DFT results

Ba2Al7Si (P-4m2) was studied in r2SCAN, where its intensity reflection coefficient at 450 nm equals 63 %, its intensity reflection coefficient at 550 nm equals 61 %, its intensity reflection coefficient at 633 nm equals 59 % and its intensity reflection coefficient at 650 nm equals 58 %.
Within r2SCAN, Rh₅PdGa₄ (No. 123) is found to have an intensity reflection coefficient at 450 nm of 50 %, an intensity reflection coefficient at 550 nm of 53 %, an intensity reflection coefficient at 633 nm of 55 % and an intensity reflection coefficient at 650 nm of 56 %.
Within r2SCAN, Ca₃Pt₄Ga₄ (No. 217) is found to have an intensity reflection coefficient at 450 nm of 35 %, an intensity reflection coefficient at 550 nm of 51 %, an intensity reflection coefficient at 633 nm of 57 % and an intensity reflection coefficient at 650 nm of 57 %.
Within r2SCAN, BaMg3Ga2 (Immm) is found to have an intensity reflection coefficient at 450 nm of 65 %, an intensity reflection coefficient at 550 nm of 64 %, an intensity reflection coefficient at 633 nm of 60 % and an intensity reflection coefficient at 650 nm of 60 %.
Within r2SCAN, Y₂PtCuGa₄ (No. 38) is found to have an intensity reflection coefficient at 450 nm of 50 %, an intensity reflection coefficient at 550 nm of 54 %, an intensity reflection coefficient at 633 nm of 56 % and an intensity reflection coefficient at 650 nm of 57 %.
Pd2AuIn (Pmma) was studied in r2SCAN, where its intensity reflection coefficient at 450 nm equals 52 %, its intensity reflection coefficient at 550 nm equals 58 %, its intensity reflection coefficient at 633 nm equals 57 % and its intensity reflection coefficient at 650 nm equals 58 %.
Within r2SCAN, HfRh₆Zn₅ (No. 65) is found to have an intensity reflection coefficient at 450 nm of 48 %, an intensity reflection coefficient at 550 nm of 50 %, an intensity reflection coefficient at 633 nm of 51 % and an intensity reflection coefficient at 650 nm of 51 %.
LaAu2ZnAl2 (P-3m1) was studied in r2SCAN, where its intensity reflection coefficient at 450 nm equals 54 %, its intensity reflection coefficient at 550 nm equals 54 %, its intensity reflection coefficient at 633 nm equals 58 % and its intensity reflection coefficient at 650 nm equals 59 %.
Within r2SCAN, RhPdCuAl (No. 216) is found to have an intensity reflection coefficient at 450 nm of 54 %, an intensity reflection coefficient at 550 nm of 57 %, an intensity reflection coefficient at 633 nm of 54 % and an intensity reflection coefficient at 650 nm of 55 %.
Within r2SCAN, YPdSi₂ (No. 62) is found to have an intensity reflection coefficient at 450 nm of 46 %, an intensity reflection coefficient at 550 nm of 51 %, an intensity reflection coefficient at 633 nm of 53 % and an intensity reflection coefficient at 650 nm of 53 %.
Zr₂CrIn (No. 123) was studied in r2SCAN, where its intensity reflection coefficient at 450 nm equals 55 %, its intensity reflection coefficient at 550 nm equals 55 %, its intensity reflection coefficient at 633 nm equals 55 % and its intensity reflection coefficient at 650 nm equals 55 %.
CaPd₄CuSn₂ (No. 166) was studied in r2SCAN, where its intensity reflection coefficient at 450 nm equals 42 %, its intensity reflection coefficient at 550 nm equals 52 %, its intensity reflection coefficient at 633 nm equals 57 % and its intensity reflection coefficient at 650 nm equals 58 %.
HfNb₂B₆ (No. 191) was studied in r2SCAN, where its intensity reflection coefficient at 450 nm equals 42 %, its intensity reflection coefficient at 550 nm equals 58 %, its intensity reflection coefficient at 633 nm equals 67 % and its intensity reflection coefficient at 650 nm equals 68 %.
Within r2SCAN+rVV10, La2LuSe3 (P-3m1) is found to have an intensity reflection coefficient at 450 nm of 20 %, an intensity reflection coefficient at 550 nm of 30 %, an intensity reflection coefficient at 633 nm of 52 % and an intensity reflection coefficient at 650 nm of 56 %.
Within r2SCAN, Nb₃V₈Pt (No. 160) is found to have an intensity reflection coefficient at 450 nm of 57 %, an intensity reflection coefficient at 550 nm of 62 %, an intensity reflection coefficient at 633 nm of 63 % and an intensity reflection coefficient at 650 nm of 62 %.
Within r2SCAN, MgIn2Sn5 (Imm2) is found to have an intensity reflection coefficient at 450 nm of 85 %, an intensity reflection coefficient at 550 nm of 86 %, an intensity reflection coefficient at 633 nm of 87 % and an intensity reflection coefficient at 650 nm of 87 %.
Within r2SCAN, IrPt₂Zn₈ (No. 71) is found to have an intensity reflection coefficient at 450 nm of 47 %, an intensity reflection coefficient at 550 nm of 56 %, an intensity reflection coefficient at 633 nm of 59 % and an intensity reflection coefficient at 650 nm of 61 %.
Within r2SCAN, Ca₃Cu₄Ga₂ (No. 12) is found to have an intensity reflection coefficient at 450 nm of 61 %, an intensity reflection coefficient at 550 nm of 68 %, an intensity reflection coefficient at 633 nm of 63 % and an intensity reflection coefficient at 650 nm of 63 %.
Within r2SCAN, Ba₂Au₅Ga₂ (No. 123) is found to have an intensity reflection coefficient at 450 nm of 47 %, an intensity reflection coefficient at 550 nm of 45 %, an intensity reflection coefficient at 633 nm of 48 % and an intensity reflection coefficient at 650 nm of 49 %.
Within r2SCAN, Mg₆Cu₂Ag (No. 71) is found to have an intensity reflection coefficient at 450 nm of 82 %, an intensity reflection coefficient at 550 nm of 84 %, an intensity reflection coefficient at 633 nm of 84 % and an intensity reflection coefficient at 650 nm of 85 %.
Sr₂Ni₃PdGe₄ (No. 115) was studied in r2SCAN, where its intensity reflection coefficient at 450 nm equals 42 %, its intensity reflection coefficient at 550 nm equals 53 %, its intensity reflection coefficient at 633 nm equals 61 % and its intensity reflection coefficient at 650 nm equals 62 %.
Ba₃Au₂Ga₂ (No. 71) was studied in r2SCAN, where its intensity reflection coefficient at 450 nm equals 45 %, its intensity reflection coefficient at 550 nm equals 51 %, its intensity reflection coefficient at 633 nm equals 59 % and its intensity reflection coefficient at 650 nm equals 60 %.
Ho2SbO2 (I4/mmm) was studied in r2SCAN, where its intensity reflection coefficient at 450 nm equals 13 %, its intensity reflection coefficient at 550 nm equals 44 %, its intensity reflection coefficient at 633 nm equals 65 % and its intensity reflection coefficient at 650 nm equals 66 %.
Mg₂TaAl₅ (No. 139) was studied in r2SCAN, where its intensity reflection coefficient at 450 nm equals 61 %, its intensity reflection coefficient at 550 nm equals 62 %, its intensity reflection coefficient at 633 nm equals 64 % and its intensity reflection coefficient at 650 nm equals 64 %.
Within r2SCAN, NbWIr₂ (No. 123) is found to have an intensity reflection coefficient at 450 nm of 57 %, an intensity reflection coefficient at 550 nm of 57 %, an intensity reflection coefficient at 633 nm of 53 % and an intensity reflection coefficient at 650 nm of 52 %.
Within r2SCAN, SrScPt (P4/nmm) is found to have an intensity reflection coefficient at 450 nm of 37 %, an intensity reflection coefficient at 550 nm of 52 %, an intensity reflection coefficient at 633 nm of 58 % and an intensity reflection coefficient at 650 nm of 58 %.
Zr₃Ni₂Ru (No. 123) was studied in r2SCAN, where its intensity reflection coefficient at 450 nm equals 44 %, its intensity reflection coefficient at 550 nm equals 46 %, its intensity reflection coefficient at 633 nm equals 51 % and its intensity reflection coefficient at 650 nm equals 53 %.
Within r2SCAN+rVV10, Yb₃SbIBr₂ (No. 123) is found to have an intensity reflection coefficient at 450 nm of 20 %, an intensity reflection coefficient at 550 nm of 22 %, an intensity reflection coefficient at 633 nm of 21 % and an intensity reflection coefficient at 650 nm of 20 %.
Within r2SCAN, MoRh₅Pt₆ (No. 71) is found to have an intensity reflection coefficient at 450 nm of 73 %, an intensity reflection coefficient at 550 nm of 75 %, an intensity reflection coefficient at 633 nm of 77 % and an intensity reflection coefficient at 650 nm of 77 %.
Mg₂ZrNbN₄ (No. 10) was studied in r2SCAN, where its intensity reflection coefficient at 450 nm equals 33 %, its intensity reflection coefficient at 550 nm equals 20 %, its intensity reflection coefficient at 633 nm equals 13 % and its intensity reflection coefficient at 650 nm equals 12 %.
CaAg₁₁Zn (No. 12) was studied in r2SCAN, where its intensity reflection coefficient at 450 nm equals 81 %, its intensity reflection coefficient at 550 nm equals 86 %, its intensity reflection coefficient at 633 nm equals 87 % and its intensity reflection coefficient at 650 nm equals 88 %.
Within r2SCAN, LaFeCoB₂ (No. 119) is found to have an intensity reflection coefficient at 450 nm of 37 %, an intensity reflection coefficient at 550 nm of 42 %, an intensity reflection coefficient at 633 nm of 48 % and an intensity reflection coefficient at 650 nm of 49 %.